Computed values

A surface Cu atom (bonded to 2 H and 9 Cu; 0.1 Å above the adsorbate-free surface's top heavy atom) beside the adsorbed product of the step H2 → H* + H* (H2 dissociates at a bond to H) on adsorbate-free Cu (111) facet (adsorbed at a surface density of 1.14 × 10¹⁴ per cm²) was studied in RPBE ΔSCF on r2SCAN+rVV10 geometries (remark: the product may have lower forms), where its core-level Cu 2p3/2 binding energy (from the Fermi level, calibrated to one measured line) equals 932.88 eV and its core-level Cu 2p3/2 binding-energy shift (relative to the substrate's own line) equals 0.07 eV.